{"compound": "HfRh2Al5", "space_group": "I4/mmm, tetragonal", "system": "(1 0 0) surface plane, 6.1 Å thin film", "method": "optPBE-vdW", "remark": "doubtful: it includes the strain energy of another functional's geometry", "surface energy [J/m²]": 1.8}
{"compound": "Ta6NbWC4N4", "space_group": "Fmm2, orthorhombic", "method": "r²SCAN", "average volume per atom [Å³/atom]": 11}
{"compound": "Sc4AlInSe2", "space_group": "P2/m", "method": "r²SCAN", "density [g/cm³]": 4.556, "average nearest-neighbor distance [Å]": 2.760, "average bond length from In to its 6 closest atoms [Å]": 2.971, "average bond length from Al to its 6 closest atoms [Å]": 2.938}
{"compound": "ordered W0.5Mo0.5S0.5Se1.5", "space_group": "Pmm2, orthorhombic", "system": "P_S, 1 out of 8", "method": "r²SCAN", "remark": "doubtful: it includes the strain energy of another functional's geometry", "substitution energy E_sub [eV]": 1.7}
{"compound": "tetragonal YC2", "space_group": "I4/mmm", "system": "W substituting for Y, 1 in 16", "method": "r2SCAN+SOC", "substitution energy E_sub [eV]": 4.9}
{"compound": "Ti4Pd4Au3", "space_group": "I4/mmm, tetragonal", "system": "(0 0 1) surface plane, 15.7 Å thin film", "method": "LDA", "calculated band gap [eV]": 0.0}
{"compound": "β-GaSe", "space_group": "P63/mmc", "system": "Pt substituting for Se, 1 in 16", "method": "r2SCAN+D3(BJ)", "a [Å]": 3.743, "lattice parameter c [Å]": 15.79, "mean distance between the dopant and its 3 nearest neighbours [Å]": 2.430, "relative change in volume per atom [%]": -2.547}
{"compound": "ordered In0.5Ga0.5P0.375As0.625", "space_group": "P3m1, trigonal", "system": "S_P (next to 3 Ga and 1 In), 1 out of 9", "method": "r2SCAN+D3(BJ)-ATM", "remark": "doubtful", "total magnetic moment per cell [μ_B]": 0.115, "max. atomic spin moment ms [μ_B]": 0.008}
{"compound": "HgZn2S2Se", "space_group": "R3m, rhombohedral", "method": "r²SCAN", "hole eff. mass (directional harmonic avg.) [mₑ]": 0.258}
{"compound": "YSc4Pd5", "space_group": "P4/mmm, tetragonal", "method": "HSE", "remark": "doubtful: it includes the strain energy of another functional's geometry", "ΔHf [eV per atom]": -1.0}
{"compound": "Ni2AgIn2", "space_group": "P-3m1", "method": "PET-OMat-S (machine-learned potential)", "B0 [GPa]": 95}
{"compound": "Sn2Se3 (tin sesquiselenide)", "space_group": "R-3c, rhombohedral", "system": "(0001) surface plane, 9.7 Å thin film", "method": "PET-MAD-S 1.6 (machine-learned potential)", "surface energy [J/m²]": 0.1}
{"compound": "La3Rh2In3", "space_group": "P31m, trigonal", "system": "In_i^{0}, calculated in a cell of 24 atoms", "method": "optB86b-vdW", "electronic density of states near the Fermi level (within about 0.4 eV) [states/eV per atom]": 0.676}
{"compound": "FePtPdNi5", "space_group": "Amm2, orthorhombic", "system": "Ga_Pt, 1 out of 4", "method": "GGA-PBEsol", "remark": "doubtful: the average over energy may be far from the value at the Fermi level itself, and can even change the other way", "near-EF spin polarization [%]": -46.19}
{"compound": "RuAl2", "space_group": "Fddd, orthorhombic", "system": "(1 0 0) surface plane, 3.5 Å thin film", "method": "SevenNet-l3i5 (machine-learned potential)", "surface energy [J/m²]": 2.0}
{"compound": "Ag2GeS2Se", "space_group": "Cmc21", "system": "(110) surface, 6.0 Å film", "method": "HSE12s", "EA [eV]": 3.7}
{"compound": "LiNbO3-type magnesium metastannate", "system": "(11-20) surface plane, 5.3 Å thin film", "method": "HSEsol", "calculated band gap [eV]": 3.0, "lab value": "MgSnO3 (phase not stated): optical gap 3.38 eV (film, direct allowed, spray-deposited from 1:1 Mg:Sn solution, annealed at 500 C, Tauc plot)"}
{"compound": "FrTlCl3", "space_group": "Fm-3m, cubic", "system": "(1 1 0) surface plane, 7.8 Å thin film", "method": "GGA-PBEsol", "calculated band gap [eV]": 1.9}
{"compound": "Nb2MoGe6", "space_group": "C222, orthorhombic", "system": "(0 0 1) surface plane, 20.1 Å thin film", "method": "GGA-PBEsol", "electronic density of states near the Fermi level (within about 0.2 eV) [states/eV per atom]": 0.529}
{"compound": "NbW3Se8", "space_group": "Imm2, orthorhombic", "system": "Sb_W (site 1 of 2), 1 out of 6", "method": "MACE-MPA-0 (machine-learned potential)", "remark": "doubtful: it includes the strain energy of another functional's geometry", "substitution energy E_sub [eV]": 2.9}
{"compound": "NbPtB", "space_group": "Cmcm, orthorhombic", "system": "C_B, 1 out of 10", "method": "r²SCAN", "electronic density of states near the Fermi level (within about 0.4 eV) [states/eV per atom]": 0.378}
{"compound": "Ti2NbRh3", "space_group": "P4/mmm", "method": "PET-MAD-S 1.6 (machine-learned potential)", "arithmetic mean of the Voigt and Reuss shear moduli [GPa]": 48.48, "VRH Young's modulus [GPa]": 133.2, "elastic constant C11 [GPa]": 249.0, "elastic constant C12 [GPa]": 111.6, "elastic constant C13 [GPa]": 159.9, "elastic constant C33 [GPa]": 221.7}
{"compound": "ordered Ba0.5Sr0.5Ge", "space_group": "Pmc2_1, orthorhombic", "system": "V_Sr^{0}, 32 atoms per supercell, pure elements as reference", "method": "GGA-PBEsol", "E_form [eV]": 2.1}
{"compound": "Ru2CoCu4Al", "space_group": "R3m, rhombohedral", "method": "r²SCAN", "a [Å]": 4.119, "lattice parameter c [Å]": 20.23}
{"compound": "FrAuI2Cl", "space_group": "I4/mmm", "system": "(100) surface, 8.1 Å film", "method": "r²SCAN", "calculated Eg^dir [eV]": 1.409}
{"compound": "TiNiSi2", "space_group": "P4/nmm, tetragonal", "system": "(1 0 0) surface plane, 10.7 Å thin film", "method": "GGA-PBEsol", "electron work function [eV]": 4.5}
{"compound": "ordered Li0.5Na0.5PbBr0.5Cl2.5", "space_group": "P1, triclinic", "method": "r²SCAN", "ΔHf [eV per atom]": -1.6}
{"compound": "CaSn3S4", "space_group": "Cmmm", "method": "HSE", "calculated energy gap between occupied and unoccupied states [eV]": 0.016}
{"compound": "CoPd2Al3", "space_group": "P4/mmm, tetragonal", "system": "(1 1 0) surface plane, 8.2 Å thin film", "method": "HSE", "remark": "doubtful", "electron work function [eV]": 4.9}
{"compound": "Y2ScN3", "space_group": "Cmc21", "system": "neutral Cu interstitial, 36-atom cell, from the pure elements", "method": "r²SCAN", "E_form [eV]": 3.1}
{"compound": "CrTiTaC3", "space_group": "Cm, monoclinic", "method": "r²SCAN", "remark": "doubtful", "electronic density of states near the Fermi level (within about 0.4 eV) [states/eV per atom]": 0.229, "max. atomic spin moment ms [μ_B]": 2.072}
{"compound": "Ti2Ga", "space_group": "I4/mmm", "system": "W substituting for Ti, 1 in 18", "method": "r2SCAN+SOC", "remark": "doubtful: it includes the strain energy of another functional's geometry", "substitution energy E_sub [eV]": 0.9}